Simulation summary

According to DFT (PBEsol), CdMgSSe [Pmm2] (under uniaxial strain of +0.5% in the [010] direction) has a calculated Eg^dir of 1.572 eV.
At the LAK level, Ga5AlN6 [Cm] (-3.6% uniaxial strain along [010]) shows an average electron effective mass of 0.22 m_0.
According to rev-vdW-DF2, Mo₂W₂Se₃Te₅ [P3m1] (under uniaxial strain of +2% in the [0001] direction) has a unit-cell parameter a of 3.440 Å, a c lattice constant of 27.97 Å, a ρ_calc of 8.310 g/cm^3, a mean nearest-neighbor separation of 2.659 Å, a d_min(Mo–first shell) of 2.562 Å and a maximum distance from Mo to its first-shell neighbors of 2.726 Å.
At the Stillinger-Weber (force field) level, Hg₄S₂SeTe [P3m1] (P3m1 chemical order, 30% hetero-pairs) shows an energy relative to the P3m1 ordering with 20% unlike pairs of 0.160 meV/atom.
According to PET-OMat-S+D3(BJ) (machine-learned potential), ordered WSe₀.₂₅S₁.₇₅ [Cm] (biaxial ε∥ = -1.2%, (100) plane) has an average volume per atom of 17.6 Å^3/atom.
At the MACE-MPA-0 (machine-learned potential) level, B2 ZnTi [Pm3̄m] (orthorhombic Pmma input geometry) shows a bulk elastic modulus of 108 GPa.
According to BLYP, TaN [P63mc] has a density of electronic states g(E) within roughly 0.2 eV on either side of the Fermi level of 0.223 states/eV per atom and an average Fermi velocity of 2.924 10⁵ m/s.
At the DFT (PBEsol) level, In₈P₃As₂Sb₃ [Pm] (biaxial ε∥ = +1.5%, (100) plane) shows a maximum distance from In to its first-shell neighbors of 2.839 Å and a strain component in the direction normal to (100) of -1.090 %.